DFT results

| Formula | System | Functional | Calculated minimum direct band gap [eV] | expt. |
|---|---|---|---|---|
| alpha-lithium gallate (11-20) surface | thickness t = 8.7 Å | r²SCAN+D3(BJ) | 3.312 | bulk LiGaO2 (orthorhombic, Pna21): band gap 5.6 eV |